DFT results

Compound	Space group	System	Method	Remark	Surface energy [J/m²]
Na2CaCl4	No. 55	(010) face	r2SCAN	-	0.24
Sr4GeTe2	No. 122	(100) face	r2SCAN+rVV10	-	0.62
Ba16GdSc15O40	No. 1	(010) face	r2SCAN	-	0.84
Zn2Ge3Ta2O13	No. 2	(12-1) face	r2SCAN	-	0.96
InAlS3	No. 159	(10-12) face	r2SCAN+rVV10	perhaps lowered by a distortion	0.64
LiIn2GaSb2Te2	No. 115	(114) face	r2SCAN+rVV10	-	0.50
Pt2CuIn	No. 123	(111) face	r2SCAN	-	1.34
C1b MnAuSn	-	(100) face	r2SCAN	-	1.04